Formula  Symmetry  System  lab value  Functional  Result
BaLa2ZnS5  I4/mcm  -  a = 7.982, c = 13.671 Å (tetragonal)  r²SCAN  lattice parameter a 8.001 Å; c 13.67 Å; ρ_calc 4.863 g/cm^3; nearest-neighbor distance averaged over all atoms 2.615 Å
Ti6CoCu  I4/mmm  -  -  r²SCAN  lattice parameter a 4.208 Å; c 13.77 Å; ρ_calc 5.579 g/cm^3; nearest-neighbor distance averaged over all atoms 2.664 Å
ordered PbSn0.5Si0.5Sb2  I-4  pressurized to 4.5 GPa  -  r²SCAN  lattice parameter a 8.168 Å; c 6.324 Å; ρ_calc 8.251 g/cm^3; nearest-neighbor distance averaged over all atoms 2.874 Å; minimum first-shell distance around Sb 2.749 Å; maximum first-shell Sb–neighbour separation r_max 3.193 Å
ordered Si1.5Sn0.5C  P3m1  -  -  r²SCAN  lattice parameter a 3.474 Å; c 17.52 Å; ρ_calc 4.116 g/cm^3; nearest-neighbor distance averaged over all atoms 2.020 Å; minimum first-shell distance around Sn 2.154 Å; maximum first-shell Sn–neighbour separation r_max 2.211 Å